Formula, Space group, Method, Remark, Formation energy [eV per atom]
Cd4ZnSe5, "I-4m2, #119", DFT (PBEsol), -, -0.58
ScInAuAl, "Pmmm, #47", TM, -, -0.48
Mg2CdSc6Zn3, "Cmmm, #65", r2SCAN meta-GGA, -, -0.29
Mg2Pd3Sb, P-3m1, optB88-vdW, -, -0.65
Mg3Cu2Tl, "P4/mmm, #123", PET-OMAD-S (machine-learned potential), -, -0.05
CdIn2Te2Se2, C2, PET-OMAD-S (machine-learned potential), -, -0.42
Ir4Ga3Zn, P4/mmm, HSE06 hybrid DFT, -, -0.57
HfTiSi, "I4/mmm, #139", HSE06 hybrid DFT, -, -0.77
Sb4Te4SeS, P2/m, r2SCAN+rVV10, -, -0.20
Ti2GeSi2, "Immm, #71", TM, -, -0.62
Cs2PbMnBr6, "P-3m1, #164", DFT (PBEsol), -, -1.36
Ba2In2AgAuSe2Te4, Amm2, r2SCAN meta-GGA, doubtful: it includes the strain energy of another functional's geometry, -0.89
Pt2B, "Fm-3m, #225", r2SCAN meta-GGA, -, -0.23
Hf4C2AsTe, "P-6m2, #187", HSE06 hybrid DFT, -, -1.04
Zr2MoMg, "P4/mmm, #123", SevenNet-l3i5 (machine-learned potential), doubtful: it relaxed to a cell whose proportions differ from the given one's by over 8%, 0.00
Co3NiV2Si6, "Fmm2, #42", DFT-LDA, doubtful: it includes the strain energy of another functional's geometry, -0.49
Cu2GaAlSe3S, "P1, #1", r2SCAN meta-GGA, -, -0.71
HgSb2Se2Cl2, "C2/m, #12", r2SCAN meta-GGA, -, -0.50
BaBi, P-62m, r2SCAN meta-GGA, -, -1.09
NbW2Si6, "C222, #21", rev-vdW-DF2, doubtful: it includes the strain energy of another functional's geometry, -0.27
Mg3Zn4S5Se2, "R3m, #160", SCAN+rVV10, doubtful: the cell isn't fully relaxed, -1.17
Sc2Zn3Al, Cm, HSE06 hybrid DFT, -, -0.42
Mg4IrCu3, P4/mmm, PET-MAD-S 1.6 (machine-learned potential), -, -0.18
CoCuIn2, "Imm2, #44", r2SCAN meta-GGA, doubtful, 0.16